Simulation summary

[r2SCAN] magnesium gallate (MgGa₂O₄) (R3m, no. 160): density ρ = 5.28 g cm⁻³, energy above the lowest-energy combination of other phases = 27 meV per atom, atomization energy per atom = 5.04 eV/atom; vs experiment: MgGa2O4 (spinel, Fd-3m): density 5.298 g/cm³ (X-ray density)
[HSE06] BaGe2S5 (Cm): calculated smallest direct gap = 2.71 eV
[r2SCAN] HgSc(CO3)2 (R-3): average volume per atom = 12.7 Å^3/atom
[r²SCANh] ordered Mg₀.₇₅Zn₀.₂₅S (I4̄2m, no. 121): average volume per atom = 21.9 Å^3/atom
[r2SCAN] Ti2FeRu5B2 (P4/mbm): average volume per atom = 12.3 Å^3/atom
[HSE06] Rb₃(OH)₃·2H₂O (Imm2, no. 44): calculated E_gap = 5.31 eV
[PBE] SnCuHf (P6₃mc, no. 186): average volume per atom = 18.7 Å^3/atom
[HSE06] La₃O₄I (P4/mmm, no. 123): calculated smallest direct gap = 3.97 eV
[PBE] BaB2Se4 (I422): calculated smallest direct gap = 2.02 eV
[PBE] Mo₂SrP₂ (I4/mmm, no. 139): average volume per atom = 19.8 Å^3/atom
[HSE06] Mg₂Te (I4̄m2, no. 119): calculated E_gap = 1.08 eV
[r2SCAN] MgAgF₅ (P1̄, no. 2): formation energy from the elements = -2.29 eV/atom
[r²SCAN+D4] kaolinite (Al₂Si₂O₉H₄): density ρ = 2.64 g cm⁻³, energy above the lowest-energy combination of other phases = 8 meV per atom; vs experiment: density 2.6 g/cm³ (kaolinite, specific gravity)
[DD-r²SCANH] gamma-lithium thiophosphate: DD-r2SCANH minimum direct gap minus fundamental gap = 0.00 eV
[r2SCAN] Sr2BrCl3 (Pn-3m): density ρ = 3.34 g cm⁻³, energy above the lowest-energy combination of other phases = 22 meV per atom, atomization energy per atom = 4.20 eV/atom
[r²SCAN+rVV10] Mg4ZnS5 (P3m1): average volume per atom = 18.1 Å^3/atom
[r2SCAN] Y₂AsO₂ (P3̄m1, no. 164): formation energy from the elements = -2.96 eV/atom
[r2SCAN] PdPtCuZn (F-43m): magnetic moment per atom = 0.00 μB/atom
[r2SCAN] NaLaS2 (I41/amd): magnetic moment per atom = 0.00 μB/atom
[r²SCANh] ScCsTe₂ (I4̄2d, no. 122): calculated E_gap = 2.95 eV
[r²SCAN+rVV10] LuHSe (P6̄m2, no. 187): magnetic moment per atom = 0.00 μB/atom
[r2SCAN] Al₃Ca₃Sr₂ (I4cm, no. 108): density ρ = 2.30 g cm⁻³, energy above the lowest-energy combination of other phases = 40 meV per atom, atomization energy per atom = 2.75 eV/atom, N(EF) = 0.63 per eV per atom
[PBE] Sn₄Au₅Mg₄ (P4̄3m, no. 215): average volume per atom = 22.3 Å^3/atom
[r2SCAN] EuCaAs₂ (P6̄m2, no. 187): average volume per atom = 27.2 Å^3/atom